{"compound": "single Cr atom on free-standing ML 1H-MoS2 with a pair of nearest-neighbour vacant S columns", "method": "r2SCAN+rVV10", "remark": "not checked against measurements; assumes that the spin changes freely", "barrier to pass through the sheet from where it lands [eV]": 1.97}
{"compound": "1H-NbS2 monolayer, free-standing, with one top-side S point vacancy and one Al atom", "method": "rev-vdW-DF2", "remark": "not checked against measurements", "barrier to pass through the sheet from where it lands (from above) [eV]": 2.35, "barrier to pass through the sheet from where it lands (from below) [eV]": 2.19}
{"compound": "one Cu atom on free-standing monolayer 1H-WS2 with two neighbouring empty S columns", "method": "HSE06+rVV10 on r2SCAN+rVV10 geometries", "remark": "not checked against measurements", "barrier to pass through the sheet from where it lands [eV]": 2.16}
{"compound": "one Ta atom on free-standing pristine monolayer 1T-TiS2", "method": "RPBE on r2SCAN+rVV10 geometries", "remark": "not checked against measurements; a trap on the path costs more to leave", "barrier to pass through the sheet from where it lands [eV]": 0.74}
{"compound": "single V atom on freestanding monolayer 1H-MoS2 with one Mo and three adjacent S atoms removed from the upper face", "method": "rev-vdW-DF2 on r2SCAN+rVV10 geometries", "remark": "not checked against measurements; the top is a crossing of two electronic states; leaving the opening costs more", "barrier to pass through the sheet from where it lands (from above) [eV]": 0.12, "barrier to pass through the sheet from where it lands (from below) [eV]": 0.40}
{"compound": "single Pt atom on free-standing ML 1H-WSe2 with a pair of nearest-neighbour vacant Se columns", "method": "rev-vdW-DF2 on r2SCAN+rVV10 geometries", "remark": "not checked against measurements; leaving the opening costs more", "barrier to pass through the sheet from where it lands [eV]": 0.81}
{"compound": "one Nb atom on free-standing graphene with a divacancy whose 4 rim atoms are replaced by N", "method": "rev-vdW-DF2 on r2SCAN+rVV10 geometries", "remark": "not checked against measurements; leaving the opening costs more", "barrier to pass through the sheet from where it lands [eV]": 0.74}
{"compound": "one Pt atom on free-standing graphene with a trivacancy", "method": "r2SCAN+rVV10", "remark": "not checked against measurements; the atom falls into the opening, which then holds it; leaving the opening costs more", "barrier to pass through the sheet from where it lands [eV]": 0.00}
{"compound": "one Hf atom on free-standing monolayer 1H-WS2 with one S vacancy in the upper face", "method": "r2SCAN+rVV10", "remark": "not checked against measurements", "barrier to pass through the sheet from where it lands (from above) [eV]": 6.38, "barrier to pass through the sheet from where it lands (from below) [eV]": 2.74}
{"compound": "one Pd atom on free-standing graphene with a Stone-Wales defect", "method": "rev-vdW-DF2 on r2SCAN+rVV10 geometries", "remark": "not checked against measurements; the highest hop lies on one face, not in the crossing; assumes that the spin changes freely", "barrier to pass through the sheet from where it lands [eV]": 4.66}
{"compound": "single W atom on S-deficient freestanding monolayer 1T-PtS2, one S atom removed from the top surface", "method": "HSE06+rVV10 on r2SCAN+rVV10 geometries", "remark": "not checked against measurements; a trap on the path costs more to leave; from below, a trap on the path costs more to leave; assumes that the spin changes freely", "barrier to pass through the sheet from where it lands (from above) [eV]": 2.72, "barrier to pass through the sheet from where it lands (from below) [eV]": 0.34}
{"compound": "one Ti atom on free-standing pristine graphene, at 2% biaxial tension", "method": "HSE06+rVV10 on r2SCAN+rVV10 geometries", "remark": "not checked against measurements; assumes that the spin changes freely", "barrier to pass through the sheet from where it lands [eV]": 6.91}
{"compound": "one Cu atom on free-standing pristine monolayer 1H-NbS2", "method": "r2SCAN+rVV10 on rev-vdW-DF2 geometries", "remark": "not checked against measurements; noisy, as this method makes the sheet falsely magnetic", "barrier to pass through the sheet from where it lands [eV]": 3.12}
{"compound": "one Na atom on free-standing pristine monolayer h-BN, at 2% biaxial tension", "method": "rev-vdW-DF2 on r2SCAN+rVV10 geometries", "remark": "not checked against measurements", "barrier to pass through the sheet from where it lands [eV]": 9.23}
{"compound": "one Na atom on free-standing pristine monolayer 1H-TaS2", "method": "RPBE on rev-vdW-DF2 geometries", "remark": "not checked against measurements", "barrier to pass through the sheet from where it lands [eV]": 5.59}
{"compound": "single Ti adatom on a free-standing pristine InSe monolayer", "method": "HSE06+rVV10 on r2SCAN+rVV10 geometries", "remark": "not checked against measurements; a trap on the path costs more to leave; the highest hop lies on one face, not in the crossing; assumes that the spin changes freely", "barrier to pass through the sheet from where it lands [eV]": 0.04}
{"compound": "single Cu atom on S-deficient freestanding monolayer 1T-ZrS2, one S atom removed from the top surface", "method": "HSE06+rVV10 on r2SCAN+rVV10 geometries", "remark": "not checked against measurements", "barrier to pass through the sheet from where it lands (from above) [eV]": 1.50, "barrier to pass through the sheet from where it lands (from below) [eV]": 1.08}
{"compound": "one Co atom on free-standing graphene with a divacancy", "method": "HSE06+rVV10 on r2SCAN+rVV10 geometries", "remark": "not checked against measurements; leaving the opening costs more; this method shows no barrier at that structure", "barrier to pass through the sheet from where it lands [eV]": -0.06}
{"compound": "Ga adatom on free-standing 1H-WS2 monolayer with a WS_3 vacancy cut from the upper face, one W removed with three of its S neighbours", "method": "r2SCAN+rVV10", "remark": "not checked against measurements; a trap on the path costs more to leave; from below, a trap on the path costs more to leave; leaving the opening costs more", "barrier to pass through the sheet from where it lands (from above) [eV]": 0.37, "barrier to pass through the sheet from where it lands (from below) [eV]": 0.33}
{"compound": "one Li atom adsorbed on free-standing monolayer h-BN perforated by a six-atom (one-ring) hole", "method": "r2SCAN+rVV10", "remark": "not checked against measurements; the atom falls into the opening, which then holds it; leaving the opening costs more", "barrier to pass through the sheet from where it lands [eV]": 0.00}
{"compound": "lone Re atom on a substrate-free h-BN monolayer with a four-atom hole left by taking out one N and its three nearest neighbours", "method": "r2SCAN+rVV10", "remark": "not checked against measurements; the atom falls into the opening, which then holds it; leaving the opening costs more", "barrier to pass through the sheet from where it lands [eV]": 0.00}
{"compound": "one Sb atom on free-standing monolayer 1H-TaS2 with O in place of one S of the upper face", "method": "r2SCAN+rVV10 on rev-vdW-DF2 geometries", "remark": "not checked against measurements; noisy, as this method makes the sheet falsely magnetic", "barrier to pass through the sheet from where it lands (from above) [eV]": 4.53, "barrier to pass through the sheet from where it lands (from below) [eV]": 4.63}
{"compound": "single Mo adatom on freestanding graphene with a trivacancy (V3)", "method": "HSE06+rVV10 on r2SCAN+rVV10 geometries", "remark": "not checked against measurements; may not be converged; leaving the opening costs more", "barrier to pass through the sheet from where it lands [eV]": 0.25}
{"compound": "isolated Al atom on suspended defect-free single-layer h-BN, strained 2% biaxially in tension", "method": "HSE06+rVV10 on r2SCAN+rVV10 geometries", "remark": "not checked against measurements", "barrier to pass through the sheet from where it lands [eV]": 5.82}